| Crystal | Symmetry | System | Functional | Result |
|---|---|---|---|---|
| Mn4GaC2As | P-6m2 | (11-20)-oriented surface, t_film = 7.3 Å | r2SCAN | magnetization M 1.20 μB/atom |
| Zn5SSe2Te2 | Cm | (010)-oriented surface, t_film = 4.1 Å | HISS | VBM depth below vacuum 6.54 eV |
| AgIn5 | - | (110)-oriented film, ≈9 Å thick, In → Ga substitution at the outermost In sites | vdW-DF2 | work function Φ 4.29 eV |
| Ba4Sc2TaSnO12 | I4/mmm | - | SevenNet-l3i5 (machine-learned potential) | bulk modulus 131 GPa |